Calculated properties

[harmonic transition-state theory on optB88-vdW//rev-vdW-DF2] reaction MoO(PhEt)* → MoO* + PhEt* on Mo(111), PhEt: ethylbenzene (remark: the same calculation in rev-vdW-DF2 missed its lab check on barriers): log10 kf(200 °C) in s⁻¹ = 5.8, log10 kf(300 °C) in s⁻¹ = 7.1, log10 kf(400 °C) in s⁻¹ = 8.0, log10(k_rev/s⁻¹) at 300 °C, per site at unit coverages = 8.8
[rev-vdW-DF2] bilayer of WSSe (Se-W-S from the bottom) on WSSe (S-W-Se from the bottom) midway between AbA BcB and AbA CaC stacking, stacking notation starts at the bottom, capitals mark anions (remark: not checked against measurements; sensitive to the choice of valence shells): energy relative to AbA BcB stacking = 14.41 meV per unit cell, van der Waals gap (distance between facing atomic planes) = 3.345 Å
[ωB97M-V without VV10//ωB97X-D3(BJ)] gaseous SF6, name: sulfur hexafluoride: dipole moment = 0.00 D
[transition-state theory on optB88-vdW//r2SCAN+rVV10] clean (0001) surface of ruthenium, bis(ethylcyclopentadienyl)ruthenium adsorbed on a full inhibitor layer of N,N-dimethylaniline (bound by PhNMe2 → C8H10N* + ½ H2; 1.9 per nm²), less one molecule per cell,, slab cell with a surface area of 1.57 nm² (remark: not checked against measurements; with estimated vibrations): Arrhenius activation energy for molecular desorption (250 °C) = 1.01 eV, log10 of the molecular desorption rate constant in s⁻¹ at 150 °C = 6.2, log10 of the molecular desorption rate constant in s⁻¹ at 250 °C = 8.5, log10 of the molecular desorption rate constant in s⁻¹ at 350 °C = 10.1
[B2GP-PLYP-D3(BJ)//ωB97X-D3(BJ)] the gas-phase dissociative ionization e⁻ + GaMe2(NEt2) → GaMe2 + NEt2⁺ (rearranged) + 2 e⁻ (remark: not checked against measurements): thermochemical threshold at 0 K = 8.53 eV
[binary-encounter-Bethe (BEB) theory on Hartree-Fock orbitals with an ωB97M-V threshold] gaseous AuMe2, name: dimethylgold (remark: not checked against measurements; Hartree-Fock's electronic state may differ from DFT's): total electron impact ionisation cross-section at 70 eV = 12.0 Å², total electron impact ionisation cross-section at 100 eV = 11.8 Å², total electron impact ionisation cross-section at 200 eV = 9.51 Å², total electron impact ionisation cross-section at 500 eV = 5.68 Å², total electron impact ionisation cross-section at 1000 eV = 3.47 Å²
[HISS + transition-state theory with a kT/h prefactor] V_O near the interfaces of a HfO2/SiO2 bilayer on Si(001), 4.5 Å into the amorphous HfO2 from interface 2, the first interface of SiO2 with HfO2, total charge +1, reaction: H in the O vacancy → the vacancy + H on a nearby anion (remark: one path at one site in one model; not checked against measurements): log₁₀ of the forward reaction rate (s⁻¹) including zero-point energy at 125 °C = -13.6, log₁₀ of the forward reaction rate (s⁻¹) including zero-point energy at 400 °C = -2.6, base-10 logarithm of the reverse rate constant (s⁻¹) including zero-point energy at 125 °C = 6.0, base-10 logarithm of the reverse rate constant (s⁻¹) including zero-point energy at 400 °C = 9.1
[PBE0-D3(BJ)//ωB97X-D3(BJ)] dissociative electron attachment to gas-phase Cl2O yielding ClO⁻ + Cl (remark: not checked against measurements): thermochemical threshold at 0 K = -0.72 eV
[ωB97M-V//ωB97X-D3(BJ)] the gas-phase dissociative electron attachment e⁻ + NbOCl2 → NbOCl⁻ + Cl (remark: not checked against measurements): thermochemical threshold at 0 K = 3.18 eV
[RPBE on r2SCAN+rVV10 geometries] one Ir atom on free-standing monolayer 1T-HfS2 with two S vacancies, one in each face and as close as they can be (remark: not checked against measurements; leaving the opening costs more): ΔE‡ for passage through the sheet, relative to the landing site = 2.13 eV
[rev-vdW-DF2 on r2SCAN+rVV10 geometries] lone antimony atom on a free-standing one-layer 1H-MoTe2 membrane with one vacant Te column (two Te atoms missing) (remark: the same calculation in r2SCAN+rVV10 missed its lab check): E_bind at the most favourable binding site, free-atom reference, positive when bound = 3.26 eV, saddle-point energy for permeation relative to the free atom = -2.85 eV, energy relative to an adatom on the pristine sheet at its deepest site = -2.69 eV, ETS for penetration vs. adatom on the pristine sheet = -2.27 eV
[HISS] near-interfacial V_O defect with one N atom added, a-HfO2 on a-In3GaZn2O8, at a depth of 2.9 Å in amorphous In3GaZn2O8 from interface 1 (remark: one site in one model; not checked against measurements): energy gain on capture of a free N atom (positive if bound) without change of the charge state +1 = 2.67 eV, energy gain on capture of a free N atom (positive if bound) without change of the charge state 0 = 3.49 eV, energy gain on capture of a free N atom (positive if bound), Fermi level at the a-In3GaZn2O8 conduction band minimum = 4.97 eV
[transition-state theory on HSE06-D3(BJ)//r2SCAN+rVV10] amorphous HfO2 with 6.7 OH per nm², reaction O-[C3H9Si]* + Hf(MeCp)2Me(OMe) → O-Hf(MeCp)2(OMe)* + [C3H9Si]Me (Hf(MeCp)2Me(OMe) = methoxo(methyl)bis(methylcyclopentadienyl)hafnium) at a full inhibitor layer of (dimethylamino)trimethylsilane (bound by SiMe3(NMe2) + H* → SiC3H9* + C2H7N; 2.5 per nm²), less one molecule per cell,, 1.19 nm² cell, gas at 10 Pa (remark: not checked against measurements; an unconfirmed saddle; one patch of a glass that a learned potential made; with estimated vibrations): log₁₀ of the net reaction rate per surface site (s⁻¹) at 150 °C, side reactions ignored = -28.5, log₁₀ of the net reaction rate per surface site (s⁻¹) at 250 °C, side reactions ignored = -23.6, log₁₀ of the net reaction rate per surface site (s⁻¹) at 350 °C, side reactions ignored = -20.6
[LAK on r2SCAN geometries] amorphous InGaZnO4 (a-InGaZnO4), O atom (bonded to 3 In and 1 Zn; 2.89 Å from the defect) at interstitial H (charge +1; as a hydroxyl; nearest metals Zn at 2.3 Å, In at 2.5 Å, In at 2.6 Å, Ga at 2.8 Å and Zn at 3.0 Å) (remark: such values missed their lab check; a learned potential made the glass): oxygen-17 quadrupolar coupling C_Q = -1.72 MHz
[CCSD(T)//ωB97X-D3(BJ)] H⁻ + CBrI⁺ ion-pair channel of gas-phase CHBrI under electron impact (remark: not checked against measurements): thermochemical threshold at 0 K = 11.49 eV
[r2SCAN+rVV10] polar orthorhombic ZrO2 with Ce substituting for 6.25% of the cations, epitaxially strained to the (001) plane of the polar phase at -1% biaxial strain, in its own lowest-energy orientation, single Zr30Ce2O64 SQS (remark: not checked against measurements): energy above the polar Pca2_1 film = 0.0 meV per formula unit
[r2SCAN with HSE06 band edges] alpha-Si3N4, iron replacing silicon (FeSi), 6c Wyckoff site, 4 N neighbors, mean distance 1.74 Å (remark: such peaks were too low in GaN; this method missed its lab check on levels): emission peak energy for radiative hole capture in charge state -2 = 3.74 eV
[PBEsol on rescaled r2SCAN geometries] Ir (Fm-3m, no. 225), one helium atom captured by a single vacancy, He coordinated by 12 Ir (remark: not checked against measurements): binding energy of interstitial helium to the vacancy excluding ZPE (positive for attraction) = 5.02 eV, Eb(He–vacancy) for interstitial He (positive = bound, incl. r²SCAN ZPE) = 5.03 eV
[TASK on r2SCAN geometries] R3m InGaZnO4 with Si substituted for 6.25% of the Zn atoms (7.7×10²⁰ cm⁻³), host crystal with unmixed Ga and Zn layers at its undoped r2SCAN lattice constants, regularly spaced neutral dopants on sites with mirror symmetry only, without spin-orbit effects (remark: not checked against measurements): rms electron–impurity matrix element times supercell volume at momentum transfer 0.60 Å⁻¹, 1.09 eV from the band edge = 11 eV Å³
[ωB97M-V//ωB97X-D3(BJ)] free-electron attachment to gas-phase B(SiH3) producing the atomic boron anion and neutral SiH3 (remark: not checked against measurements; a structure keeps a stray imaginary mode): thermochemical threshold at 0 K = 2.26 eV
[r2SCAN+rVV10] aluminum (100) surface, bare before adsorption, with 25.1 × 10¹⁴ H atoms/cm² adsorbed, A = 1.27 nm² per surface cell (remark: a rebuilt layer, which a real surface needn't reach): q_H from Bader charge analysis, averaged over added H with 2 Al in the first coordination shell = -0.82 e, ⟨d(H–Al)⟩ for added H bonded to 2 Al = 1.735 Å
[RPBE//r2SCAN+rVV10] (101)-oriented α-cristobalite SiO2 with 4.9 single surface silanol groups per square nanometer, etch step (*O)2SiCl2 + HF(g) → (*O)SiCl2F + *OH (HF breaking the Si-O back bond; once the site has reacted with 1 HCl), 1.63 nm² slab model (remark: not checked against measurements): adsorption energy ΔE_ads of the unreacted species (more negative = more strongly bound) = -0.34 eV, E_rxn (product minus isolated reactants) = 0.28 eV, ΔEr for the best of the sites examined (separated reactants to product) = -0.45 eV
[PBEsol on HSE06 geometries] 4H-SiC (P6_3mc, no. 186), chlorine-vacancy pair (ClC–VC), 4H polytype, charge +2, spin 1/2, on the quasi-cubic site of C and the quasi-cubic site of C, about C1 symmetry, nucleus: Si with 3 C at 1.87 to 1.90 Å and 1 Si at 2.65 Å, with the most spin: atomic spin population (Voronoi partitioning) = 0.216 electrons
[r²SCAN] PdSi (Pnma), Si on Pd's site paired with one Pd vacancy (remark: this method missed its lab check on diffusion in compounds; a lower path may exist): a-axis diffusion barrier = 2.19 eV, diffusion activation energy Q along the a axis, defect formation plus migration, stoichiometric composition at 300 °C = 4.25 eV, migration energy along the b axis = 1.28 eV, activation energy Q for diffusion ∥ b, defect formation energy plus migration barrier, stoichiometric compound at 300 °C = 3.34 eV, migration energy Em (∥ c) = 2.19 eV, c-axis diffusion activation energy Q, E_f + Em, stoichiometric composition at 300 °C = 4.25 eV